First-principles data

We ran r2SCAN on a substitutional cobalt impurity at the copper site (Co_{Cu}) (12-fold site) in Hf₃Cu₄Si₂ (P-62m) (1 in 12) and found that its unit-cell edge length a is 6.277 Å, its cell parameter along the c axis is 3.927 Å, its mean distance between the dopant and its 12 nearest neighbours is 2.724 Å and its relative change in volume per atom is -0.481 %. When a substitutional indium impurity at the manganese site (In_{Mn}) in MnAl (manganese aluminum) (Pm-3m) (1 in 16) is calculated with r2SCAN, the unit-cell edge length a is 3.052 Å, the mean distance between the dopant and its 8 nearest neighbours is 2.768 Å and the relative change in volume per atom is 2.071 %.